Computed values

ZrO2 in P42/nmc, interstitial Mg | r2SCAN with HSE06 band edges (remark: further charges may be stable) | (+1/+2) defect level above the top of the valence band 5.02 eV | (+1/+2) defect level below the bottom of the conduction band 0.69 eV
zinc-blende InP in F-43m, P on In's site, in the growth that favours it most | r2SCAN+rVV10 with HSE06 band edges | formation energy (EF = Eg/2) 1.65 eV